Formula; Symmetry; Method; Harmonic average of the effective mass of holes over crystal directions [m_e]; Optical transition energy (median) [eV]
PbHgZn₂Te₄; P3m1, no. 156; BEEF-vdW; 0.589; 3.141